First-principles data

WC gives a two-dimensional crystal of romarchite (SnO) (3 layers) an electron affinity (EA) of 3.81 eV. Experimentally, SnO (P4/nmm) has an electron affinity of 3.8 eV (printed film about 4 nm thick, UPS).
MACE-MPA-0 (machine-learned potential) predicts that AgBiMo2O8 (silver bismuth molybdenum oxide) (space group I-4, no. 82) has an atomic volume of 14.1 Å³ per atom.
PBE predicts that SnGeSb2Te5 (space group Cm, no. 8) (remark: doubtful: it includes the strain energy of another functional's geometry) has a formation energy per atom of -0.09 eV per atom.
PBEsol+D3(BJ) predicts that a sheet of SnGeBi4Se8 (space group Cm) (1 layer) has a theoretical electronic band gap of 0.00 eV.
PBE predicts that TiSiC2(11-20) (space group P3m1, no. 156) (4.8 Å film) has a work function Φ of 4.17 eV.
PBEsol+D3 predicts that MgCd3S2Se2(010) (space group Cm, no. 8) (8.4 Å film) has an electron affinity (EA) of 4.23 eV.
LDA gives perovskite YCrO3(100) (11.2 Å film) (remark: not the ground state) a valence band maximum below the vacuum level of 4.41 eV.
PBEsol gives ZrWC (space group P3m1) a theoretical electronic band gap of 0.00 eV.
PBE+D3(BJ) predicts that Se2S7 (space group P1, no. 1) has a lattice constant a of 6.173 Å, a b of 6.276 Å and a c lattice constant of 6.281 Å.
LDA gives the (10-10) surface of NiFe (space group R-3m) (5.0 Å film) a work function Φ of 4.63 eV.
PBEsol predicts that Co substituting for Rh (12-fold site) in Rh3Si2 (space group P-3m1) (1 in 18) has a substitution energy of 0.77 eV.
PBE predicts that a neutral N monovacancy (next to 1 Hf, 3 Ti and 2 Zr) in HfZrTi2N4 (hafnium zirconium titanium nitride) (space group I-4m2, no. 119) (32-atom cell) has an average outward breathing displacement of the defect's nearest neighbours of 0.053 Å and a largest atomic shift in the host crystal of 0.101 Å.
PBEsol predicts that a neutral Cu interstitial in AlSb (space group F-43m) (32-atom cell) (remark: doubtful) has a theoretical maximum bandgap in the neighbourhood of the Fermi energy of 0.287 eV. Experiment gives undoped AlSb (F-43m) a band gap of 1.65 eV (indirect).
PBEsol predicts that a (010) slab of CdZn3S4 (cadmium zinc sulfide) (space group Amm2, no. 38) (14.0 Å film) has a surface energy σ of 1.39 J/m2.
optB88-vdW predicts that Bi substituting for Se (site 3 of 3) in TiSSe (space group P3m1, no. 156) (1 in 12) has an electronic density of states near the Fermi level (within about 0.4 eV) of 0.360 states/eV per atom.
HSE06 gives SnGeSTe(11-20) (space group R3m, no. 160) (8.3 Å film) a valence band maximum below the vacuum level of 4.95 eV.